{"formula": "cubic NbC", "xc": "PBE+SOC", "mean density of states in a window of roughly ±0.4 eV centred on EF [states/eV per atom]": 0.359}
{"formula": "ThCr2Si2-type BaZn₂P₂", "xc": "PBEsol", "remark": "without LO-TO splitting", "highest phonon wavenumber at q = 0 (without LO–TO splitting) [cm-1]": 301}
{"formula": "NiWMoAl intermetallic", "sg": "F4̄3m, cubic", "xc": "r2SCAN", "remark": "doubtful: a missing or small moment may come from starting with too little spin, or none", "mean density of states in a window of roughly ±0.2 eV centred on EF [states/eV per atom]": 0.763, "mean carrier speed at the Fermi energy [10⁵ m/s]": 3.226, "intraband plasma frequency ωp (isotropic average) [eV]": 4.283, "⟨ρλ⟩ (orientational average) [10⁻¹⁶ Ω m²]": 10.20}
{"formula": "LaSc₃P₄ (lanthanum scandium phosphide)", "sg": "Pm3̄m, cubic", "xc": "PET-OMAD-S (machine-learned potential)", "volume per atom [A^3/atom]": 20.6}